Simulation summary

formula; space group; case; method; remark; Seebeck coefficient α for a doping density of 1e+18/cm³ at 600 K [μV/K]; Seebeck coefficient α for a doping density of 1e+19/cm³ at 600 K [μV/K]; Seebeck coefficient α for a doping density of 1e+20/cm³ at 600 K [μV/K]; Seebeck coefficient α for a doping density of 1e+21/cm³ at 600 K [μV/K]
B3Ca4KO9; Ama2, #40; n-type carriers; r2SCAN+SOC; -; -515; -319; -147; -64
Ba3Ge2Sr; Ibam, #72; n-type carriers; r2SCAN+SOC; The undoped crystal's own electrons and holes change the coefficient by 10 μV/K or more up to 10¹⁸ per cm³ at 300 K, up to 10¹⁹ at 600 K and up to 10²⁰ at 900 K, and the second set's often at heavier doping and lower temperature too. Those values hang on the gap, and on giving electrons and holes the same relaxation time. r2SCAN usually makes a gap too narrow. HSE06 gives these bands a gap of 0.24 eV; -62; -132; -92; -69
lead sulfide (PbS); Cmcm, #63; n-type carriers; HSE06+SOC; -; -601; -406; -231; -88
BiCaO3; R3, #146; free holes; r2SCAN+SOC; The undoped crystal's own electrons and holes change the coefficient by 10 μV/K or more up to 10¹⁹ per cm³ at 900 K, and the second set's often at heavier doping and lower temperature too. Those values hang on the gap, and on giving electrons and holes the same relaxation time. r2SCAN usually makes a gap too narrow. HSE06 gives these bands a gap of 1.66 eV; 766; 568; 369; 168
AlGeSm; I4_1md, #109; n-type carriers; hybrid DFT (HSE06); -; 6; 2; -37; -90
tristrontium tungstate (Sr3WO6); C2/m, #12; n-type carriers; r2SCAN+SOC; -; -672; -474; -286; -135
GeS3Tl2; P-1, #2; n-type carriers; r2SCAN+SOC; -; -632; -435; -251; -99
lizardite-1T (H4Mg3O9Si2); -; free holes; HSE06+SOC; -; 813; 615; 416; 218
Cl6Rb2Se; Fm-3m, #225; n-type carriers; HSE06+SOC; -; -622; -424; -232; -75
kiddcreekite (Cu6S8SnW); -; n-type carriers; HSE06+SOC; -; -432; -246; -125; -83
K3BaCu7S6; C2/m; electrons; r2SCAN+SOC; The undoped crystal's own electrons and holes change the coefficient by 10 μV/K or more up to 10¹⁹ per cm³ at 600 K and up to 10²⁰ at 900 K, and the second set's often at heavier doping and lower temperature too. Those values hang on the gap, and on giving electrons and holes the same relaxation time. r2SCAN usually makes a gap too narrow. HSE06 gives these bands a gap of 1.12 eV; -166; -276; -151; -27
Ba3HfF10; Cmcm; electrons; r2SCAN+SOC; The electrons are so heavy that they may hop rather than move in bands, which the calculation assumes; -736; -538; -339; -138